Calculated properties

When MoNbTi₂ [F4̄3m] is calculated with DFT-r2SCAN, the shear modulus μ is 26.4 GPa, the Young's modulus is 75.1 GPa and the universal elastic anisotropy index is 1.5.